Calculated properties

| Formula | System | Functional | Remark | Internuclear distance between the projectile and the closest Si atom [Å] | Projectile position along the inward surface normal, with the highest host atom as zero [Å] | E<sub>k</sub>(projectile) [eV] |
|---|---|---|---|---|---|---|
| amorphous SiO<sub>2</sub> with Si-CH<sub>3</sub> at a density of 4.1 nm⁻² | one impact of a neutral 25 eV H atom, incident along the normal, aimed at a point 0.1 Å from the highest Si atom, on a line that passes 1.28 Å from H 1.7 Å above the top and 1.40 Å from C 0.8 Å above the top, slab at 0 K, at the moment of the greatest force on the projectile | r2SCAN molecular dynamics | the pseudopotentials make the closest collision's repulsion too low; one trajectory, not a mean; a learned potential made the glass | 0.71 | -0.25 | 0.82 |